Computed values

formula; symmetry; system; theory; remark; result
Ba₂NF; R-3m; at 6 GPa; DFT-r2SCAN; -; "a-axis length 3.895 angstrom; length of lattice vector c 19.10 angstrom; crystal density 6.108 g/cc; mean nearest-neighbour distance 2.725 angstrom; minimum first-shell distance around F 2.819 angstrom; d_max from F to its first coordination shell 2.819 angstrom"
Ag₂Ga₂SeTe₃; C2; -; DFT-HSE06; -; electron effective mass 0.10 m0
TiHf₂B₆; P6/mmm; -; DFT-HSE06; -; density of electronic states g(E) within roughly 0.2 eV on either side of the Fermi level 0.089 states/eV per atom
Ga3Al3N2Sb4; P3m1; -; DFT-r2SCAN; -; density of electronic states g(E) within roughly 0.4 eV on either side of the Fermi level 0.187 states/eV per atom
Ta₂MnRu; Fm-3m; -; DFT-r2SCAN; -; "density of electronic states g(E) within roughly 0.2 eV on either side of the Fermi level 0.719 states/eV per atom; mean Fermi velocity ⟨v_F⟩ 3.346 10⁵ m/s"
D1a Ni₄W; -; -; DFT-r2SCAN; without LO-TO splitting; highest-frequency Γ mode without LO–TO splitting 271 cm⁻¹
Pb₂Fe₂OS₂F₂; I4/mmm; -; DFT (LDA); -; "density of electronic states g(E) within roughly 0.2 eV on either side of the Fermi level 0.382 states/eV per atom; DOS spin polarization near E_F -78.14 %; maximum site-projected spin moment 3.487 μB"
Ba₂Ag₂Cd₂S₅; C2/m; -; DFT-PBEsol; -; electron effective mass 0.22 m0